Simulation summary

Crystal & Symmetry & Case & Method & Remark & Result & experiment \\
\hline
rhombohedral ordered GaP₀.₂As₀.₄Sb₀.₄ & R3m, no. 160 & - & PET-MAD-S 1.6 (machine-learned potential) & - & ΔEf -0.3 eV atom⁻¹ & - \\
trigonal PbGe₆Si & P3m1, no. 156 & - & r2SCAN & - & softest optical mode frequency at q = 0 (negative if unstable) 34.58 cm-1 & - \\
Cs2Se2O5 & P1 & - & PBEsol & - & ΔEf -1.3 eV atom⁻¹ & - \\
monoclinic Zn₃PdAg & C2/c, no. 15 & at 2.5 GPa & PET-OMAD-S (machine-learned potential) & without LO-TO splitting & highest phonon wavenumber at q = 0 (without LO–TO splitting) 229 cm-1 & - \\
monoclinic ordered Sn₀.₂₅Ge₀.₇₅S₀.₅Se₁.₅ & Pm, no. 6 & - & rev-vdW-DF2 & - & atomic volume 23 Å3/atom & - \\
cubic ordered Rb₀.₅K₀.₅Cl & Fm-3m, no. 225 & - & r2SCAN & without LO-TO splitting & highest phonon wavenumber at q = 0 (without LO–TO splitting) 137 cm-1 & - \\
rhombohedral ordered InP₀.₂₅As₀.₂₅Sb₀.₅ & R3m, no. 160 & at 1.5 GPa & r²SCAN+rVV10+SOC & - & atomic volume 30 Å3/atom & - \\
trigonal SrGaAs & P3m1, no. 156 & - & PET-OMAD-S (machine-learned potential) & without LO-TO splitting & highest phonon wavenumber at q = 0 (without LO–TO splitting) 196 cm-1 & - \\
zinc-blende gallium nitride & F-43m, no. 216 & shear strain of +4.5% between the [110] and [001] directions & PBEsol+D3(BJ) & - & static εr 10 & unstrained GaN (zincblende, F-43m): static permittivity 9.4 (300 K) \\
tetragonal RuIr₂Cu & P4/mmm, no. 123 & - & LDA & - & calculated E_gap 0.0 eV & - \\
trigonal SrGa₂Si₂ & P-3m1, no. 164 & - & MS-B86bl & - & atomic volume 23 Å3/atom & - \\
tetragonal KFeI₄ & P-4, no. 81 & - & PBEsol & - & ΔEf -0.8 eV atom⁻¹ & - \\
monoclinic silicon (Si) & C2/m, no. 12 & +3% isotropic strain within the (001) plane & PBEsol & - & energy difference ΔE with respect to the unstrained lattice 17.45 meV per atom; average of the two in-plane principal stresses (tension taken as positive) 4.339 GPa & - \\
ZrAuZn2 & Fm-3m & - & WC & - & atomic volume 16 Å3/atom & - \\
monoclinic TaTi₂CN₂ & Cm, no. 8 & - & r2SCAN & - & atomic volume 10 Å3/atom & - \\
trigonal ordered Mg₀.₅Hg₀.₅Se₀.₇₅Te₀.₂₅ & P3m1, no. 156 & -1% isotropic strain within the (0001) plane & SevenNet-l3i5+D3(BJ) (machine-learned potential) & - & softest optical mode frequency at q = 0 (negative if unstable) 16.90 cm-1 & - \\
trigonal W₂CuCS₂ & P3m1, no. 156 & - & PET-OMAD-S (machine-learned potential) & - & atomic volume 14 Å3/atom & - \\
Hf4Ir4Bi3Sb & P-43m & - & HSE06 & - & ΔEf -0.9 eV atom⁻¹ & - \\
trigonal GaSnSb & P-3m1, no. 164 & +1.5% uniaxial deformation along [1-100] & LAK & - & DOS within ~0.2 eV of EF 0.015 states/eV per atom & - \\
rhombohedral TaV₂S₆ & R-3, no. 148 & - & r²SCAN+rVV10 & - & net spin moment 0.3 μ_B/atom & - \\
cubic Ta₂MoPd & Fm-3m, no. 225 & - & LDA & - & softest optical mode frequency at q = 0 (negative if unstable) 128.4 cm-1 & - \\
monoclinic LaAlSeS & Pm, no. 6 & - & LDA & - & softest optical mode frequency at q = 0 (negative if unstable) 116.3 cm-1 & - \\
La2S3 & C2/c & - & r2SCAN & - & density 3.943 g/cm³; average nearest-neighbor distance ⟨dNN⟩ 2.850 Å; a-axis lattice constant 7.605 Å; unit cell dimension b 12.14 Å; lattice constant c 7.252 Å; ∠(a, c) of the conventional cell 109.8 degrees & La2S3 (cubic, I-43d): density 4.9 g/cm³ (298 K) \\
monoclinic ZrSe₂I₂ & C2/m, no. 12 & -1% isotropic strain within the (001) plane & HSE06+D3(BJ) & - & atomic volume 30 Å3/atom & - \\